Task: estimate the RPBE//rev-vdW-DF2 result for H2O adsorbed on Ir(100) (remark: the same calculation in rev-vdW-DF2 missed its lab check).
Answer: adsorbate binding energy (negative = attractive) -0.14 eV

Q: What does r2SCAN meta-GGA give for an In atom (bonded to 6 O; 2.58 Å from the defect) at interstitial H (charge -1; as a hydroxyl; nearest metals In at 2.5 Å, In at 2.6 Å, In at 2.7 Å, In at 2.8 Å and In at 2.9 Å) in In₂O₃ in the amorphous phase (remark: such values missed their lab check, which had only other elements; a learned potential made the glass; it may ionize in a larger cell; metals trap two of the electrons, and in HSE06 such forms are almost never as stable as charge +1; includes a lasting rearrangement of the glass)?
A: The QCC C_Q for In-115 is 286 MHz and the ηQ is 0.10.

Task: estimate the ωB97M-V//ωB97X-D3(BJ) result for the gas-phase dissociation Y(iPr)Cl2 → Y(iPr)Cl + Cl (remark: not checked against measurements).
Answer: bond dissociation energy at 0 K 5.45 eV

Q: What does r2SCAN meta-GGA give for the 16 O atoms (those within 4 Å of the defect) at an O vacancy with one H 2.8 Å away (charge -1; as H on metal; the missing O was bonded to 2 In, 1 Ga and 1 Zn; the metals nearest to the vacant site are In at 1.5 Å, In at 2.1 Å, Zn at 2.2 Å, Ga at 2.2 Å and Ga at 3.4 Å) in non-crystalline In–Ga–Zn oxide with [In]:[Ga]:[Zn] = 3:1:2 (remark: not checked against measurements; a learned potential made the glass; metals trap two of the electrons, and in HSE06 such forms are almost never as stable as charge +1; without the cell's charged background, about 0.2 eV higher per unit of positive charge)?
A: The average initial-state O 1s core-level binding energy shift relative to the same atoms in the defect-free structure is 0.01 eV.

Q: What does r²SCAN+rVV10 give for a Ru atom (in O3Ru; bonded to 3 O, and to Si and 2 Ge of the surface) of reacted RuO4 (split into ORu (on Ge and Si), 2 × O (on Ge and Si) and O (on Si)) on bare Si0.5Ge0.5(100), with buckled dimers (p(2×2)) (coverage 0.82 per nm²) (remark: one random arrangement of the alloy; other products may be lower)?
A: The Ru-O bond length (min) is 2.01 Å, the longest Ru–O bond length is 2.34 Å, the r(Ru_ads–Si_surf) is 2.23 Å, the shortest Ru–Ge bond length to the surface is 2.50 Å, the maximum Ru–Ge bond distance to the substrate is 2.51 Å and the height relative to the topmost heavy atom of the surface before adsorption is -1.0 Å.

Q: What does rev-vdW-DF2 give for the reaction Ti(N(CH3)2)4* → Ti(CH3NCH2)(N(CH3)2)3* + H* on Si-terminated C54-TiSi2(111) precovered with 8.8 Si per nm² (surface cell area 1.82 nm²) (remark: this method missed its lab check on clean surfaces' barriers; the search may have missed a lower arrangement of the layer)?
A: The ETS − EIS, with the adsorbed reactant as initial state is 1.11 eV and the energy of the activated complex relative to the reactant in the gas phase is -0.56 eV.

Q: What does r2SCAN meta-GGA give for a free-standing (0001) slab, 4.02 nm thick, of Re in P6₃/mmc, no. 194 (18-layer slab at 300 K, current in the [112̄0] direction, from site projections within atomic spheres) (remark: a lower magnetic state may have been missed)?
A: The relative contribution of atomic layer 1 from the top to the ballistic conductance is 6.7 %, the relative contribution of atomic layer 2 from the top to the ballistic conductance is 4.5 %, the relative contribution of atomic layer 3 from the top to the ballistic conductance is 5.6 %, the relative contribution of atomic layer 4 from the top to the ballistic conductance is 5.3 %, the relative contribution of atomic layer 5 from the top to the ballistic conductance is 5.8 % and the relative contribution of atomic layer 6 from the top to the ballistic conductance is 5.3 %.

Task: estimate the harmonic transition-state theory on r²SCAN+rVV10//rev-vdW-DF2 result for the reaction Ru(cymene)(chd)* → Ru(cymene)* + chd* on Ru(0001) precovered with 7.5 O per nm² (1.59 nm² cell, chd: 1,3-cyclohexadiene, cymene: p-cymene) (remark: the same calculation in rev-vdW-DF2 missed its lab check on clean surfaces' barriers; the path may rise further; only an estimate, as no saddle converged; may be too fast, as any rise to the separated fragments isn't counted).
Answer: log10 of the reactive sticking coefficient at 300 °C, neglecting site blocking by the layer -1.1

Q: What does PBEsol ΔSCF on r²SCAN+rVV10 geometries give for an N atom (in C2H6N; bonded to 2 C, and to 2 Al of the surface) of reacted Ta(NMe2)5 (split into C8H24N4Ta (on Al and N) and C2H6N (on Al)) on clean AlN(101̄0) surface (coverage = 0.59/nm2) (remark: its lab check passed, but had no case like this; other products may be lower)?
A: The N 1s core ionization energy (relative to the vacuum level of the surface with no adsorbate, calibrated using one experimental peak) is 403.24 eV and the binding energy offset of the nitrogen 1s photoemission peak from the substrate's own peak is 1.89 eV.

Q: What does r2SCAN meta-GGA give for the O atom (of those within 4 Å) whose 1s level changes most at an O vacancy (charge +2) in amorphous InGaZnO4 of low density (5.53 g/cm³) (remark: such values missed their lab check; a learned potential made the glass; some sites include a lasting rearrangement of the glass)?
A: The average magnitude of C_Q = e²qQ/h for ¹⁷O across 33 sites is 4.18 MHz, the ¹⁷O NMR quadrupolar coupling magnitude abs(C_Q), lowest of 33 sites is 1.73 MHz, the largest absolute ¹⁷O quadrupole coupling constant C_Q among 33 sites is 6.96 MHz, the site-to-site variation in the absolute ¹⁷O quadrupole coupling constant C_Q (1σ, 33 sites) is 1.52 MHz and the unsigned ¹⁷O QCC (C_Q), avg. of the 3 O(1 Ga, 3 Zn) sites is 2.38 MHz.

Task: estimate the DFT (PBEsol) result for the band of the bend of OH bonded to Si (4 modes per cell) at the reacting site after the step O-H* + SiMe3(NMe2) → O-SiMe3* + HNMe2 on Si(111) with a full monolayer of OH groups in on-top sites (cell area 1.2 nm²) (remark: not checked against measurements; an idealized termination; the product may have lower forms; rough, from few k-points).
Answer: infrared intensity per cell, sum of the two in-plane polarizations 380 km/mol

Task: estimate the r²SCAN with half a core hole result for an O atom (neighbours Ga at 1.82 Å (which has 4 O), Ga at 1.92 Å (4 O), Zn at 1.99 Å (4 O)) in non-crystalline In–Ga–Zn oxide with [In]:[Ga]:[Zn] = 1:3:2 (pristine, quenched model 5, 1 eV broadening, energies calibrated against the measured ZnO peak) (remark: not checked against measurements; a learned potential made the glass).
Answer: peak absorption cross section at the oxygen K edge (1st peak out of 3) 0.95 Mb, σ_peak (O K-edge, 2nd of 3 peaks) 1.06 Mb and O K-edge XANES intensity at the top of peak 3 of 3 (as a cross section) 0.73 Mb

Q: What does DD-PBE0 on HSE06 geometries give for Tc on Al's site in α-Al2O3 in R-3c (charge +2, spin 1, about C1 symmetry)?
A: The combined contribution of all aluminum atoms to the net spin magnetisation is 0.04 electrons, the combined contribution of all oxygen atoms to the net spin magnetisation is 0.39 electrons and the combined contribution of all technetium atoms to the net spin magnetisation is 1.57 electrons.

Task: estimate the rev-vdW-DF2 result for the reaction Zr(N(CH3)2)2(Cp)* → Zr(N(CH3)2)(Cp)* + N(CH3)2* on Al-terminated D023-ZrAl3(110) (remark: this method missed its lab check).
Answer: ETS − EIS, with the adsorbed reactant as initial state 0.81 eV

Task: estimate the LAK on r²SCAN geometries result for an In atom (bonded to 5 O and 1 H; to 6 O without the defect; 1.95 Å from the defect) at an O vacancy holding one H (charge +1; as H on metal; the missing O was bonded to 3 In; nearest metals In at 2.1 Å, In at 2.2 Å, In at 2.5 Å, Zn at 3.1 Å and Zn at 3.1 Å) in amorphous indium-zinc oxide (2:1 In:Zn) (remark: such values missed their lab check, which had only other elements; a learned potential made the glass).
Answer: QCC C_Q for In-115 -248 MHz

Q: What does r2SCAN meta-GGA give for B on Ge's site next to S on Ge's site in diamond-cubic Ge in Fd-3m (net spin 0 μB at charge +1 and 1 μB at charge 0) (remark: such barriers missed their lab check, and real ones can be far lower)?
A: The classical h⁺ capture barrier (CCD curve crossing, q_initial = 0) is 0.00 eV.